Computed values

4H-SiC sample with 10^20.7 aluminum impurity atoms per cubic centimeter, grown at an anion share of 0.8 and a temperature of 1750 °C by r2SCAN → log₁₀ of the valence-band hole concentration in cm⁻³ 20.70, acceptor ionization energy 0.160 eV, log₁₀(solubility/cm⁻³) 20.20, supersaturation in energy terms 0.444 eV